DFT results

tetragonal SrCu₄Si₃ in No. 123 / DFT-r2SCAN / density 5.57 g/cm^3 / E_hull (compound itself excluded from the hull) 94 meV/atom / cohesive energy (E_coh) 4.12 eV/atom / density of states at the Fermi level 0.39 per eV per atom
Rb3MgH5 in I4/mcm / DFT-r2SCAN / density 2.48 g/cm^3 / E_hull (compound itself excluded from the hull) 15 meV/atom / cohesive energy (E_coh) 2.03 eV/atom
Pd6Cd2H in Fm-3m / DFT-r2SCAN / density 11.10 g/cm^3 / E_hull (compound itself excluded from the hull) 15 meV/atom / cohesive energy (E_coh) 3.52 eV/atom / density of states at the Fermi level 0.70 per eV per atom
Ag2CdZn3Ga2S8 in P-4 / r2SCAN+rVV10 / density 4.56 g/cm^3 / E_hull (compound itself excluded from the hull) 9 meV/atom / cohesive energy (E_coh) 3.48 eV/atom
rhombohedral Sc₂S₃ in No. 148 / r2SCAN+rVV10 / density 2.89 g/cm^3 / E_hull (compound itself excluded from the hull) 74 meV/atom / cohesive energy (E_coh) 5.67 eV/atom; vs experiment: Sc2S3 (Fddd): cohesive energy 5.71 eV per atom (heats of formation); Sc2S3 (orthorhombic, Fddd): density 2.91 g/cm³ (298 K)
rhombohedral InAsO₃ in No. 160 / r2SCAN+rVV10 / density 5.14 g/cm^3 / E_hull (compound itself excluded from the hull) 51 meV/atom / cohesive energy (E_coh) 4.40 eV/atom
orthorhombic W₁₁MoO₃₆ in No. 47 / r2SCAN+U / density 6.24 g/cm^3 / E_hull (compound itself excluded from the hull) 47 meV/atom
PbCl2-type YbH₂ / DFT-r2SCAN / density 8.84 g/cm^3 / E_hull (compound itself excluded from the hull) -8 meV/atom / cohesive energy (E_coh) 2.94 eV/atom; vs experiment: density 8.09 g/cm³ (orthorhombic)
Cs2HfTe3 in Cmcm / DFT-r2SCAN / density 5.02 g/cm^3 / E_hull (compound itself excluded from the hull) -23 meV/atom / cohesive energy (E_coh) 3.67 eV/atom
alpha-MnMoO4 in C2/m / r2SCAN+U+rVV10 / density 4.19 g/cm^3 / E_hull (compound itself excluded from the hull) 48 meV/atom; vs experiment: density 4.05 g/cm³
KPd3Tl2 in P6/mmm / DFT-r2SCAN / density 9.58 g/cm^3 / E_hull (compound itself excluded from the hull) 10 meV/atom / cohesive energy (E_coh) 3.13 eV/atom / density of states at the Fermi level 0.48 per eV per atom
PtTh3Te2 in C2/m / r2SCAN+rVV10 / density 10.34 g/cm^3 / E_hull (compound itself excluded from the hull) -14 meV/atom / cohesive energy (E_coh) 6.33 eV/atom / density of states at the Fermi level 0.59 per eV per atom
triclinic CaSb₃ in No. 2 / DFT-r2SCAN / density 5.52 g/cm^3 / E_hull (compound itself excluded from the hull) 20 meV/atom / cohesive energy (E_coh) 2.96 eV/atom / density of states at the Fermi level 0.03 per eV per atom
rhombohedral Bi₂GeTe₄ in No. 166 / r2SCAN+rVV10 / density 7.31 g/cm^3 / E_hull (compound itself excluded from the hull) 22 meV/atom / cohesive energy (E_coh) 2.93 eV/atom; vs experiment: density 7.54 g/cm³ (hexagonal)
BeAl2O4 in Pnma / DFT-r2SCAN / density 3.71 g/cm^3 / E_hull (compound itself excluded from the hull) -16 meV/atom / cohesive energy (E_coh) 6.42 eV/atom; vs experiment: density 3.7 g/cm³
tetragonal BaCu₄TiO(PO₄)₄ in No. 90 / r2SCAN+U / density 4.21 g/cm^3 / E_hull (compound itself excluded from the hull) -18 meV/atom
monoclinic Ra₅CrN₅ in No. 12 / r2SCAN+rVV10 / density 7.21 g/cm^3 / E_hull (compound itself excluded from the hull) -33 meV/atom / cohesive energy (E_coh) 4.10 eV/atom
cubic La₃HfO in No. 221 / r2SCAN+rVV10 / density 7.87 g/cm^3 / E_hull (compound itself excluded from the hull) 129 meV/atom / cohesive energy (E_coh) 5.57 eV/atom / density of states at the Fermi level 0.86 per eV per atom
La3TiO in Pm-3m / r2SCAN+rVV10 / density 6.18 g/cm^3 / E_hull (compound itself excluded from the hull) 131 meV/atom / cohesive energy (E_coh) 5.20 eV/atom / density of states at the Fermi level 0.71 per eV per atom
PbMnO(BO3) in Pnma / DFT-r2SCAN / density 6.44 g/cm^3 / E_hull (compound itself excluded from the hull) -24 meV/atom / cohesive energy (E_coh) 5.46 eV/atom
tetragonal YIn₂Sn in No. 123 / r2SCAN+rVV10 / density 7.36 g/cm^3 / E_hull (compound itself excluded from the hull) 9 meV/atom / cohesive energy (E_coh) 3.81 eV/atom / density of states at the Fermi level 0.45 per eV per atom
MoCoB2 in Pnma / DFT-PBEsol / density 8.20 g/cm^3 / E_hull (compound itself excluded from the hull) 55 meV/atom / density of states at the Fermi level 0.66 per eV per atom
PtTl2 in I4/mcm / DFT-r2SCAN / density 14.80 g/cm^3 / E_hull (compound itself excluded from the hull) 25 meV/atom / cohesive energy (E_coh) 3.39 eV/atom / density of states at the Fermi level 0.36 per eV per atom
monoclinic Hf₂V₂C₃ in No. 12 / DFT-r2SCAN / density 9.71 g/cm^3 / E_hull (compound itself excluded from the hull) 23 meV/atom / density of states at the Fermi level 0.37 per eV per atom